Simulation summary

* amorphous ternary oxide containing indium and gallium in a mole ratio of 2 to 1, O atom (bonded to 2 In and 1 Ga; to 2 In and 2 Ga without the defect; 2.58 Å from the defect) at an O vacancy (charge +2; the missing O was bonded to 2 In and 2 Ga; nearest metals Ga at 2.2 Å, In at 2.6 Å, In at 2.7 Å, Ga at 2.7 Å and Ga at 3.4 Å): r²SCAN (remark: not checked against measurements; a learned potential made the glass; without the cell's charged background, about 0.2 eV higher per unit of positive charge; with the core hole its sign may differ) initial-state O 1s binding-energy shift (relative to its element's mean in the defect-free film) 0.46 eV, initial-state O 1s binding-energy shift (relative to the same atom without the defect) 0.09 eV
* the reaction CNH2* → NH2* + C* on Mo(321): harmonic transition-state theory on RPBE//rev-vdW-DF2 log10 of the forward rate constant in s⁻¹ (200 °C) 5.6, log10 of the forward rate constant in s⁻¹ (300 °C) 7.0, log10 of the forward rate constant in s⁻¹ (400 °C) 8.0, log10 of the backward rate constant in s⁻¹ (300 °C, per site at unit coverages) -3.9
* CCHCHCHC* + O* → CCHCCHC* + OH* on Ru(0001): harmonic transition-state theory on rev-vdW-DF2 (remark: this method missed its lab check on barriers; the barrier may be too low, as DFT didn't follow the whole path) log10 of the forward rate constant in s⁻¹ (200 °C, per site at unit coverages) -12.1, log10 of the forward rate constant in s⁻¹ (300 °C, per site at unit coverages) -7.7, log10 of the forward rate constant in s⁻¹ (400 °C, per site at unit coverages) -4.6, log10 of the backward rate constant in s⁻¹ (300 °C, per site at unit coverages) 2.6
* Mg+Mo co-substituted ZrO$_2$ with the tetragonal P42/nmc structure (cation-site fractions: 3.12% Mg, 3.12% Mo), cell and ions relaxed to zero stress, single Zr$_{30}$MgMoO$_{64}$ SQS cell: GGA-PBEsol (remark: not checked against measurements) shortest edge of the pseudocubic cell 5.068 Å, middle edge of the pseudocubic cell 5.070 Å, longest edge of the pseudocubic cell 5.176 Å
* gaseous SnS2⁻, doublet, anion of: tin disulfide: ωB97X-D3(BJ) Sn-S distance (center to ligand) 2.271 Å, S-Sn-S angle 131 degrees
* vapor-phase elimination of atomic I from RuOI$_2$ to give RuOI: PBE0-D3(BJ)//ωB97X-D3(BJ) (remark: not checked against measurements; a ground state's spin is unsure) bond dissociation energy at 0 K 2.42 eV
* single iodine solute atom on a substitutional site 2.2 Å below the (0001) surface of titanium: BEEF-vdW on rescaled rev-vdW-DF2 geometries (remark: the same calculation in rev-vdW-DF2 missed its lab check on pure metals; magnetic, but relaxed without spin) substitution energy (I taken from gaseous HI minus ½ H2, Ti returned to solid Ti) 1.28 eV
* Co + Ge system (two neutral atoms in free space), b = 0 trajectory on the lowest electronic state found, as a function of relative translational energy: scalar-relativistic CCSD(T) (remark: not checked against measurements; less sure, as one determinant describes the pair poorly) distance of closest approach (at 1 eV) 1.688 Å, distance of closest approach (at 100 eV) 0.993 Å
* rock-salt zirconium(III) nitride [Fm$\bar{3}$m], $\mathrm{B_{N}}$ defect: r²SCAN (remark: not checked against measurements) isotropic principal value of the elastic dipole (positive if it expands the crystal) 8.0 eV
* H/Si(100)-(2×1) at one H per dimer atom, reaction Si-H* + Si3H8 → Si-SiH(SiH3)2* + H2, in-plane cell area 1.18 nm², pressure of the gas 10 Pa: transition-state theory on optB88-vdW//r²SCAN+rVV10 (remark: r2SCAN+rVV10 missed its lab check on sticking probabilities; with estimated vibrations) log10 of the rate constant of the reaction from the adsorbed state in s⁻¹ (250 °C) -8.4
* N/Al(111) with 3.6 N atoms nm⁻² adsorbed on the originally clean surface, reaction NH3(g) → N(surface) + 3/2 H2(g), periodic surface cell, 0.83 nm² in area: rev-vdW-DF2//r²SCAN+rVV10 (remark: r2SCAN+rVV10 missed its lab check; a rebuilt layer, which a real surface needn't reach) mean reaction energy (from zero up to this coverage) -0.72 eV
* amorphous SiO$_2$ film surface with an areal OH density of 4.1/nm², HfCl4 adsorbed on a full inhibitor layer of CF3COOH (bound by CF3COOH + OH* → C2O2F3* + H2O; 3.4 per nm²), less one molecule per cell,, in-plane cell area 1.45 nm², pressure of the gas 10 Pa: transition-state theory on r²SCAN+rVV10 (remark: not checked against measurements; one patch of a glass that a learned potential made; the slab has a lower form; with estimated vibrations) log10 of the equilibrium fractional coverage by the intact molecule, ignoring reactions (250 °C) -4.4